Ga2Ru2La2C, (100)-oriented film, thickness t ≈ 13 Å (ordered-cell indices), In substitution at the outermost Ga sites by HSE06 → density of states within about 0.2 eV of the Fermi level 0.451 states/eV per atom
LaSn2Sb in P4/mmm, Cd substituting for Sb, 1 in 8 by r²SCAN → substitution energy 0.24 eV
TiCs2F6 in Fm-3m, cubic, point defect Sb_Ti, site fraction 1/4 by HSE06 → computed widest gap near the Fermi level 4.710 eV, computed gap between filled and empty levels 1.720 eV, net spin moment of the cell 1 μB, largest spin moment on one atom 0.379 μB
AuTa5 in Cmmm, orthorhombic by SevenNet-l3i5 (machine-learned potential) → formation energy 0.01 eV per atom